Computed values

Compound; Case; Theory; Remark; Oxygen 1s core-level binding energy minus its mean value in the film without defects [eV]
amorphous InGaZnO4 quenched at 270 K/ps; "O atom (neighbours Zn at 1.86 Å (which has 3 O), Ga at 1.92 Å (4 O), Zn at 2.14 Å (5 O), In at 2.27 Å (5 O); 3.47 Å from the defect) at an O vacancy (charge +2; the missing O was bonded to 1 In and 2 Zn; nearest metals Zn at 2.6 Å, Zn at 2.7 Å, In at 3.1 Å, Zn at 3.5 Å and Ga at 3.6 Å)"; LAK ΔSCF on r2SCAN geometries; "not checked against measurements; a learned potential made the glass; includes a lasting rearrangement of the glass; without the cell's charged background, about 0.2 eV higher per unit of positive charge"; 1.01